RuNi5Al6 (0 1 0) surface (Cmmm, No. 65), t_film = 12.3 Å; PET-OMat-S (machine-learned potential); surface formation energy 1.6 J m⁻²